First-principles data

| Crystal | Symmetry | Case | Functional | Remark | Result |
|---|---|---|---|---|---|
| reactant complex (RC) of the protolysis Pt(NH$_{2}$)F$_{5}$(g) + NH$_{3}$(g) → Pt(NH$_{2}$)$_{2}$F$_{4}$(g) + HF(g) | - | on the triplet surface | PW6B95-D3(BJ)//ωB97X-D3(BJ) | not checked against measurements; strong spin-orbit coupling is left out | enthalpy at 298 K relative to the separated reactants -118.3 kJ/mol |
| reaction Pt(CH3)2(CO)2* → Pt(CH3)(CO)2* + CH3* on Si-terminated PtSi(011) (axes b < a < c) precovered with 17.7 Pt per nm² | - | lateral cell area: 1.58 nm² | r²SCAN+rVV10//rev-vdW-DF2 | the same calculation in rev-vdW-DF2 missed its lab check on clean surfaces' barriers; an adsorbed state may be short-lived; it may split as it lands | activation barrier from the adsorbed reactant 0.47 eV |
| Ruddlesden-Popper phase Sr$_{5}$Sn$_{4}$O$_{13}$ | - | zero stress, Cmc2_1, axes of the ideal Ruddlesden-Popper cell with a ≤ b, single-domain, 0 K, clamped strain | r²SCAN+rVV10 with PBEsol's Born charges and ε∞ | not checked against measurements | static permittivity along a 16.8; static permittivity along b 16.8; static permittivity along c 13.9 |
| intermediate in the aqueous cleavage of the Si-N bond of Si(CH3)(OH)2-NHSiH3 (a cluster model of SiCN) by HF with H3PO4 | - | 3 further explicit waters, etchant at 1 mol/L, its parts already together, associative path; at this point: adduct | ωB97M-V/SMD//B3LYP-D4 | - | Si-N Wiberg bond order (bond to the leaving group) 0.41; intrinsic atomic orbital charge on the central Si 1.78 e; intrinsic atomic orbital charge on the leaving N -0.95 e; Si-F Wiberg bond order (new bond) 0.47 |
| iridium(IV) oxide | #136 | S trapped at a vacancy of Ir | r²SCAN+rVV10 on rescaled r²SCAN geometries | not checked against measurements | log10 of the vacancies per host atom needed to trap half of the S (100 °C) -72.7; log10 of the vacancies per host atom needed to trap half of the S (400 °C) -40.6; log10 of the vacancies per host atom needed to trap half of the S (800 °C) -25.8 |
| 4H-carborundum | - | gallium–nitrogen complex ($\mathrm{Ga_{Si}}$–$\mathrm{N_{C}}$), 4H polytype, charge 0, on the Si site with 4 C at 1.89 to 1.90 Å and the C site with 4 Si at 1.88 to 1.90 Å, atom: Ga with 3 C at 1.97 Å and 1 N at 2.09 Å, part of the defect | PBEsol ΔSCF on r²SCAN geometries | such values missed their lab check, which had only other elements | core-level Ga 2p binding-energy shift (relative to Ga on Si's site at charge -1) 0.90 eV |
| polar orthorhombic (Pca21) Hf$_{0.5}$Zr$_{0.5}$O$_{2}$ with Al on 9.38% of the cation sites and V on 9.38% of the cation sites | - | fully relaxed, single Hf$_{13}$Zr$_{13}$Al$_{3}$V$_{3}$O$_{64}$ SQS | GGA-PBEsol | not checked against measurements | mean optical permittivity 5.53 |
| titanium substituting for Sc at the Σ3 (112)[1$\bar{1}$0] symmetric tilt grain boundary in L1₂ Al$_{3}$Sc | - | areal solute density 0.61 atoms/nm² | r²SCAN + Landauer transport | this method missed its lab check on pure metals' clean boundaries; may not be converged | specific resistance added to the clean boundary's 0.020 fΩ m²; specific resistance 1.80 fΩ m²; mean electron reflection probability 50.3 %; Landauer conductance per area 0.2795 ×10¹⁵ S/m² |
| amorphous In-Ga oxide (In:Ga = 2:1) | - | O atom (bonded to 2 In and 1 Ga; 3.28 Å from the defect) at an O vacancy (charge 0; the missing O was bonded to 4 In; nearest metals In at 1.6 Å, In at 2.2 Å, In at 2.2 Å, In at 2.6 Å and In at 3.6 Å) | LAK on r²SCAN geometries | such values missed their lab check; a learned potential made the glass; the sign means little, as η is near 1 | quadrupole coupling C_Q of ¹⁷O 3.63 MHz |
| a Si vacancy near the interface of HfO2/SiO2 on Si(001) | - | 3.0 Å into the Si from interface 1, the upper (001) face of Si against SiO2, at a site bonded to 4 Si | HSE | one site in one model | net spin moment (charge state +1) 1 μB; shortest distance across the vacancy, Si-Si (charge state +1) 2.85 Å; largest Hirshfeld spin of one atom, on Si (charge state +1) 0.55 μB |
| hydroxylated α-cristobalite SiO$_{2}$(101) (single silanols, 4.9 OH/nm²) | - | band of the bend of OH bonded to Si (mixed with the Si-O stretch of OH bonded to Si; the higher in wavenumber of 2 such; one mode per cell) at the reacting site after the step O-HfCl3* + HCOOH → O-HfCl2(O2CH)* + HCl (earlier: HfCl4 binds at O-H and loses Cl as HCl), A$_{cell}$ = 1.6 nm² | GGA-PBEsol | such values missed their lab check in r2SCAN+rVV10; another conformer than in r2SCAN+rVV10; the product may have lower forms | harmonic wavenumber 1018 cm-1 |
| freestanding (001)-oriented HfO$_{2}$ thin film 6 cation layers thick, cut from the ferroelectric orthorhombic Pca2_1 phase | - | polar c axis, 4 H$_{2}$O adsorbed on each surface per 26 Å² cell, surfaces labeled by the as-cut polarization | r²SCAN+rVV10 | not checked against measurements; the film left that phase as it relaxed, and what it became depends on the search; some molecules are loosely bound and turn easily; sensitive to the arrangement of H; the k-mesh can miss a band edge | ionisation energy (polarization's negative face) 6.65 eV; electron affinity (polarization's negative face) 2.60 eV |
| amorphous In-Ga-Zn-O (In:Ga:Zn = 1:3:6) | - | Zn atom (neighbours O at 1.91, 1.95 and 2.08 Å; H at 1.71 Å; nearest metal Zn at 2.58 Å; 1.71 Å from the defect) at an O vacancy holding two H (charge 0; as two H on metals; the missing O was bonded to 4 Zn; nearest metals Zn at 1.8 Å, Zn at 2.1 Å, Zn at 2.4 Å, Zn at 2.8 Å and Ga at 3.4 Å) | LAK on r²SCAN geometries | such values missed their lab check; a learned potential made the glass | quadrupole coupling C_Q of ⁶⁷Zn -21.8 MHz; field-gradient asymmetry η 0.59 |
| amorphous In-Ga-Zn oxide (In:Ga:Zn = 1:1:2) | - | Zn atom (bonded to 4 O; 2.85 Å from the defect) at an O vacancy with one H 2.2 Å away (charge -1; as H on metal; the missing O was bonded to 2 Ga and 1 Zn; the metals nearest to the vacant site are Ga at 1.6 Å, Zn at 1.7 Å, Ga at 2.7 Å, Zn at 3.1 Å and Zn at 3.2 Å) | LAK on r²SCAN geometries | such values missed their lab check; a learned potential made the glass; metals trap two of the electrons, and in HSE06 such forms are almost never as stable as charge +1; includes a lasting rearrangement of the glass | quadrupole coupling C_Q of ⁶⁷Zn -25.0 MHz |
| gas-phase ion-pair formation e⁻ + Nb(O)H(OiPr)2 → NbO(OiPr)2⁺ + H⁻ + e⁻ | - | - | r²SCAN-D4//ωB97X-D3(BJ) | not checked against measurements | thermochemical threshold energy at 0 K 9.17 eV |
| pristine Al(111) | - | band of the antisymmetric deformation of CH3 bonded to Al (mixed with the antisymmetric deformation of CH3 bonded to Si; 2 modes per cell) at the reacting site after the step SiMe3* → SiMe2* + Me* (earlier: SiMe3(NMe2) dissociates at its bond to NMe2), A$_{cell}$ = 1.1 nm² | rev-vdW-DF2 | not checked against measurements; the product may have lower forms | infrared intensity (per cell, field normal to the surface) 0.1 km/mol |